First-principles data

[transition-state theory on rev-vdW-DF2//r2SCAN+rVV10] bare TiN(100) surface, reaction RuO4 → RuO3* + O* at a full inhibitor layer of 1,3-dimethylimidazol-2-ylidene (bound by IMe → C5H7N2* + ½ H2; 3.4 per nm²), less one molecule per cell,, 1.78 nm² cell, gas at 10 Pa (remark: not checked against measurements; from a constrained structure, not a true saddle; its electronic state is in doubt; other bonds change too; with estimated vibrations): log10(k_rev/s⁻¹) at 250 °C = 3.0, log10 of the reaction probability per surface collision at 250 °C = 0.0
[transition-state theory on optB88-vdW//r2SCAN+rVV10] bare C54-TiSi2(001), reaction HfCp(NMe2)3 → Hf(C5H5)(NMe2)2* + NMe2* (HfCp(NMe2)3 = (cyclopentadienyl)tris(dimethylamido)hafnium), 1.57 nm² cell, gas at 10 Pa (remark: r2SCAN+rVV10 missed its lab check on sticking probabilities; a higher saddle may lie on the way; other bonds change too; the slab has a lower form): log10(k_rev/s⁻¹) at 250 °C = 9.7
[transition-state theory on rev-vdW-DF2//r2SCAN+rVV10] clean (110) surface of tungsten, reaction Hf(OtBu)4 → C16H35HfO4* + H* (by C-H scission; Hf(OtBu)4 = tetrakis(tert-butoxo)hafnium) at a full inhibitor layer of acetylacetone (enol) (bound by Hacac → C5H7O2* + ½ H2; 2.7 per nm²), less one molecule per cell,, 1.48 nm² cell, gas at 10 Pa (remark: not checked against measurements; with estimated vibrations): log10(k_rev/s⁻¹) at 250 °C = 7.3, log10 of the reaction probability per surface collision at 250 °C = -7.5
[transition-state theory on rev-vdW-DF2//r2SCAN+rVV10] clean (0001) surface of ruthenium, reaction TiCl4 → TiCl4* (between the inhibitors) at a full inhibitor layer of bis(dimethylamino)dimethylsilane (bound by SiMe2(NMe2)2 → SiC6H17N2* + ½ H2; 1.9 per nm²), 1.57 nm² cell, gas at 10 Pa (remark: not checked against measurements; from a constrained structure, not a true saddle; other bonds change too; the inhibitors move aside, over an unknown barrier; the top may be a constrained point on the way into the layer; with estimated vibrations): log10(k_rev/s⁻¹) at 250 °C = -1.1
[transition-state theory on r2SCAN+rVV10] clean (110) surface of molybdenum, reaction MoO2(acac)2 → C10H13MoO6* + H* (by C-H scission; MoO2(acac)2 = bis(acetylacetonato)dioxomolybdenum) at a full inhibitor layer of bis(dimethylamino)dimethylsilane (bound by SiMe2(NMe2)2 → SiC6H17N2* + ½ H2; 2.0 per nm²), 1.54 nm² cell, gas at 10 Pa (remark: not checked against measurements; a product has no bond to the surface, and might desorb; the inhibitors move aside, over an unknown barrier; with estimated vibrations): log10(k_rev/s⁻¹) at 250 °C = 4.2
[transition-state theory on ωB97M-V//r2SCAN+rVV10] OH-terminated amorphous Al₂O₃ (7.2 OH nm⁻²), reaction O-H* + BCl3 → O-BCl2* + HCl, 1.11 nm² cell, gas at 10 Pa (remark: r2SCAN+rVV10 missed its lab check on sticking probabilities; a lower path may exist; one patch of a glass that a learned potential made; other bonds change too; the saddle may be that of another motion; the slab has a lower form; with estimated vibrations): log10(k_rev/s⁻¹) at 250 °C = 8.3, log10 of the reaction probability per surface collision at 250 °C = 0.0
[transition-state theory on optB88-vdW//r2SCAN+rVV10] amorphous HfO2 with 6.7 OH per nm², reaction O-H* + MoCl5 → O-MoCl4* + HCl at a full inhibitor layer of aniline (bound by aniline + OH* → C6H6N* + H2O; 4.2 per nm²), less one molecule per cell,, 1.19 nm² cell, gas at 10 Pa (remark: not checked against measurements; its electronic state is in doubt; one patch of a glass that a learned potential made; other bonds change too; with estimated vibrations): log10(k_rev/s⁻¹) at 400 °C = 9.6
[transition-state theory on optB88-vdW//r2SCAN+rVV10] OH-terminated amorphous SiO₂ (4.1 OH nm⁻²), reaction O-H* + Al(iBu)3 → O-Al(iBu)2* + isobutane (Al(iBu)3 = triisobutylaluminium), 1.45 nm² cell, gas at 10 Pa (remark: r2SCAN+rVV10 missed its lab check on sticking probabilities; one patch of a glass that a learned potential made; the reference surface relaxed to a lower form; the slab has a lower form): log10(k_rev/s⁻¹) at 250 °C = -5.7, log10 of the reaction probability per surface collision at 250 °C = 0.0